DFT results

DD-r²SCANH+SOC gives HgZn4Te5 [R3m] a computed electronic band gap of 1.14 eV.
HISS predicts that the V-Al compound V2Al3 [C2/m, monoclinic] has an atomic volume of 14.1 Å^3/atom.
HSE06 predicts that TlInSeI6 [I-4, tetragonal] has a computed minimum direct band gap of 1.871 eV.
vdW-DF-cx predicts that PdGeSe4 [P2/m, monoclinic] has an atomic volume of 22.2 Å^3/atom.
r2SCAN gives CuGe2As3 [Cc, monoclinic] a cell parameter a of 6.845 Å, a unit-cell edge length b of 11.89 Å, a lattice parameter c of 6.861 Å, a mass per unit volume of 5.463 g/cc, a mean nearest-neighbour distance of 2.372 Å and an interaxial angle β in the conventional cell of 109.2 °.
PBEsol+DMFT predicts that TiAgAl2 [P4mm] has a largest long-lived d-shell local moment in the paramagnetic state of 0.200 Bohr magnetons, a maximum equal-time d-shell moment of 1.679 Bohr magnetons and a quasiparticle mass renormalization of 1.168.
PBEsol gives BaCa3Se4 [Pm-3m] a birefringence (ne − no) of 0.000.
LDA predicts that CuWSe4 [P2/c] (remark: doubtful: it includes the strain energy of another functional's geometry) has an E_f of -0.14 eV/atom.
SevenNet-0 (machine-learned potential) gives the Ni-Ag-In compound NiAgIn4 [P4/mmm, tetragonal] a lowest zone-centre optic mode frequency (negative when imaginary) of 55.50 cm^-1.
HSE06 predicts that Ga2AlBN4 [P-42m, tetragonal] (+1.5% (001) biaxial strain) has a computed electronic band gap of 4.20 eV.
PET-MAD-S 1.6 (machine-learned potential) gives the Ta-V-Pd compound TaV2Pd2 [Fmmm, orthorhombic] an atomic volume of 14.9 Å^3/atom.
rSCAN gives beta-diniobium nitride [P-31m, trigonal] a DOS near EF (about ±0.2 eV) of 0.379 states/eV per atom.